amorphous multicomponent oxide with In, Ga and Zn cations in a mole ratio of 3:2:1, O atom (bonded to 1 In, 1 Ga and 1 Zn; 3.23 Å from the defect) at interstitial H (charge +1; as a hydroxyl; nearest metals Ga at 2.4 Å, Zn at 2.5 Å, Ga at 3.1 Å, In at 3.2 Å and Zn at 3.7 Å) by DFT-r2SCAN (remark: such values missed their lab check; a learned potential made the glass) → ¹⁷O C_Q -3.25 MHz, EFG asymmetry parameter η 0.60
hydroxylated monoclinic HfO2(-111), with 2.3 terminal OH and 2.3 bridging OH per nm², C atom (bonded to 3 H and S) of intact adsorbed MeSH, coverage 0.76 per nm² by PBEsol ΔSCF on r²SCAN+rVV10 geometries (remark: its lab check passed, but had no case like this) → EB(C 1s) (adsorbate-free surface E_vac = 0, calibrated to one experimental line) 290.39 eV
CH₃C(C)NC(CH₃)NC(CH₂)CH₂(ads) → CH₃C(N)NC(CH₂)CH₂(ads) + CH₃CC(ads) on Cu(111) by rev-vdW-DF2 → breaking C-N bond distance at the TS 2.12 Å, magnitude of the imaginary frequency at the transition state in the rigid-slab approximation 277 cm⁻¹, net Bader charge on the adsorbate in the activated complex -1.40 e, zero-point energy contribution to the forward activation barrier -0.08 eV
an adlayer of CH3 on Si-terminated CoSi2(111), 1.12 nm² cell by rev-vdW-DF2 → work function for an areal density of 0.9 adsorbates per nm² 4.94 eV, average Bader charge per adsorbate at a coverage of 0.9 nm⁻² -0.59 e
gas-phase dissociation Ru(chd)(CO)3⁺ → Ru(CO)3⁺ + chd, chd: 1,3-cyclohexadiene by ωB97M-V//ωB97X-D3(BJ) (remark: not checked against measurements) → energy change on dissociation at 0 K 2.58 eV
β-trisilicon tetranitride, point defect Irᵢ, N↑ − N↓ equivalent to 2 μB at q = +1 and 1 μB at q = 0 by DFT-HSE06 → ΔQ (+1/0) 8.08 amu^½ Å, ΔR_max between charge states +1 and 0 0.56 Å
H2O/2OH defect from one additional water molecule in amorphous In-Ga-Zn-O (cation composition 1:2:1), at a site beside a void where it rests at charge 0 as two hydroxyls, with O bonded to Ga at 1.94 Å, Zn at 2.23 Å, In at 2.29 Å, and O bonded to Ga at 2.10 Å, Ga at 2.13 Å, Zn at 2.44 Å, Fermi level at the conduction band minimum, against water vapour by HSE06 (relaxed in HSE06) (remark: a learned potential made the glass; not checked against measurements, and a related check on crystals missed; without dispersion; one site in one model) → energy of formation for charge state 0 -0.31 eV
the reaction Ti(N(CH3)2)* → Ti(CH3NCH2)* + H* on Si/Ti-terminated C54-TiSi2(131) (axes a < b < c) by harmonic transition-state theory on r²SCAN+rVV10//rev-vdW-DF2 (remark: the same calculation in rev-vdW-DF2 missed its lab check on barriers; the barrier may be too low, as DFT didn't follow the whole path) → log10 of the forward rate coefficient in s⁻¹ at 200 °C 7.5, log10 of the forward rate coefficient in s⁻¹ at 300 °C 8.4, log10 of the forward rate coefficient in s⁻¹ at 400 °C 9.0, log10 of the reverse rate constant in s⁻¹ at 300 °C, per site at unit coverages 10.1
Mg/Hf co-substituted AlN in the layered hexagonal phase, kept flat, with cation-site fractions of 8.33% and 8.33%, respectively, zero pressure, one Al₄₀Mg₄Hf₄N₄₈ SQS by DFT (LDA) (remark: the same calculation in HSE06 missed its lab check) → theoretical band-gap energy (counting any defect levels) 2.2 eV
amorphous multicomponent oxide with In, Ga and Zn cations in a mole ratio of 1:1:2, O atom (neighbours Zn at 1.91 Å (which has 4 O), Zn at 1.93 Å (4 O), In at 2.09 Å (6 O)), defect-free, melt-quenched sample 3, broadened by 1 eV, energy scale aligned to the experimental peak of ZnO by r²SCAN with a full core hole (remark: not checked against measurements; a learned potential made the glass) → maximum cross-section σ_max of the 1st of 2 O K-edge absorption peaks 1.03 Mb, O K-edge XAS peak cross-section (peak 2 of 2) 0.73 Mb
gas-phase dissociative electron attachment e⁻ + TaF5(SMe2) → TaF4(SMe2)⁻ (as loosely held pieces) + F by B2GP-PLYP-D3(BJ)//ωB97X-D3(BJ) (remark: not checked against measurements) → thermodynamic threshold energy at 0 K 4.88 eV
single Al atom on freestanding pristine monolayer GaSe, as adsorbed, periodic sheet model with 64 atoms by HSE06+rVV10 on r²SCAN+rVV10 geometries → ε_HOMO relative to E_vac on the atom's side -3.92 eV, E_LUMO vs. vacuum level on the side with the atom -3.39 eV
H abstraction from adsorbed BH₂OC(CH₃)(CHC(CH₃)(O)), giving BHOC(CH₃)(CHC(CH₃)(O))* + H*, on Mo(111) by optB88-vdW//rev-vdW-DF2 (remark: the same calculation in rev-vdW-DF2 missed its lab check) → barrier height from the adsorbed reactant to the transition state 0.07 eV, apparent activation energy relative to the gas-phase reactant -2.79 eV
methylated amorphous SiO₂ with 2.8 Si-CH₃/nm² and 1.4 OH/nm² (model of SiOCH), reaction O-H* + Al(iBu)3 → O-Al(iBu)2* + isobutane (Al(iBu)3 = triisobutylaluminium), cell footprint 1.45 nm² by ωB97M-V//r²SCAN+rVV10 (remark: not checked against measurements; one patch of a glass that a learned potential made; the slab may have a lower form) → final-state energy with products adsorbed, relative to reactants at infinite separation -2.85 eV, reaction energy from the separated reactants to the separated products -2.42 eV, energy required to desorb the gaseous product 0.43 eV
reaction WO(Cp)* → WO* + (Cp)* on W(110) by rev-vdW-DF2 (remark: this method missed its lab check) → barrier height from the adsorbed reactant to the transition state 0.90 eV
lone zirconium adatom on suspended monolayer 1H-TaS₂ with a tantalum monovacancy by RPBE on rev-vdW-DF2 geometries (remark: the same calculation in r2SCAN+rVV10 missed its lab check) → −ΔE_ads at the most stable site, relative to the free atom 11.59 eV, saddle-point energy for permeation relative to the free atom -8.15 eV, energy of the lowest-energy site referenced to the adatom on the pristine sheet -5.04 eV, energy relative to an adatom on the pristine sheet at the transition state for passing through -1.60 eV